Computed values

Compound & Case & Method & Remark & Vertical trap level above E$_{V}$ of Si$_{0.75}$Ge$_{0.25}$, charge state +1 → 0 [eV] & E$_{rel}$ (q: +1 → 0, after the vertical transition) [eV] & Mass-weighted displacement ΔQ between charge states +1 and 0 [amu^½ Å] \\
\hline
Si vacancy near the interface in a HfO$_{2}$/SiO$_{2}$/Si$_{0.75}$Ge$_{0.25}$(001) stack, Si$_{0.75}$Ge$_{0.25}$ strained to Si & depth 4.5 Å into Si$_{0.75}$Ge$_{0.25}$ from interface 4 (bottom Si$_{0.75}$Ge$_{0.25}$(001)/SiO$_{2}$ interface), bonded to 1 Ge and 3 Si & hybrid DFT (HSE06) & one site in one model; one charge is only metastable; includes a wider rearrangement of the stack; not converged with the cell's size; this method missed its lab check & 0.18 & 0.23 & 8.2 \\